Computed values

| Compound | Space group | System | Theory | Remark | Result |
|---|---|---|---|---|---|
| trigonal TaPt2S3Se3 | P3m1, #156 | neutral S-on-Se antisite (S_Se) (site 2 of 3), 36-atom cell | HSE06+D3(BJ) | - | electronic DOS in a window of about ±0.4 eV centered on the Fermi energy 0.174 states/eV per atom |
| tetragonal MgRh2Al | P4/mmm, #123 | Cd-on-Mg substitution (Cd_Mg), 1 in 8 | PBEsol | - | electronic DOS in a window of about ±0.4 eV centered on the Fermi energy 0.327 states/eV per atom |
| rhombohedral RhCo4 | R-3m, #166 | - | LDA | - | net magnetization 1.31 μB per atom |
| (110)-oriented tetragonal Fe3Pt2Pd surface | P4/mmm, #123 | 7.6 Å film | PBEsol | - | electronic DOS in a window of about ±0.2 eV centered on the Fermi energy 1.055 states/eV per atom; spin polarization around the Fermi energy -57.95 %; largest on-site spin moment 3.146 Bohr magnetons |
| YCu2Sb2S2O4 | I4/mmm | Br substituting for S, 1 in 8 | OFR2 | - | electronic DOS in a window of about ±0.4 eV centered on the Fermi energy 0.248 states/eV per atom |
| (110)-oriented cubic MgYScAl surface | F-43m, #216 | 10.0 Å film | r²SCAN | - | average nearest-neighbor distance 3.037 Å; slab thickness between the outermost nuclei 8.078 Å; separation of the closest pair of atoms 2.999 Å |
| wolframite-type FeMoO4 | P2/c | (001) surface, 9.8 Å film | HSE06 | doubtful: the cells may be in different spin or electronic states, so their differences needn't come from the stated change | valence band maximum below the vacuum level 6.53 eV |
| orthorhombic WMo3Cu2Al10 | Cmmm, #65 | neutral Mo-on-Al antisite (Mo_Al) (next to 6 Al, 2 Cu, 2 Mo and 2 W), 32-atom cell | HSE06 | - | electronic DOS in a window of about ±0.4 eV centered on the Fermi energy 0.212 states/eV per atom |